a (010)-oriented YAlN$_2$ surface (Pna2$_1$, orthorhombic) (10.5 Å thick layer) was studied in PET-OMat-S (machine-learned potential), where its surface energy γ equals 1.37 J m-2.

Within AM05, a (0001)-oriented slab of Li$_2$NiO$_2$ (thickness of about 10 Å, with substitution of the outermost Li by Na) is found to have a near-Fermi-level density of states (DOS, window half-width ≈ 0.2 eV) of 0.539 states/eV per atom, a spin polarization near E$_F$ of 34.81 % and a highest spin moment of any atom of 1.376 μ_B.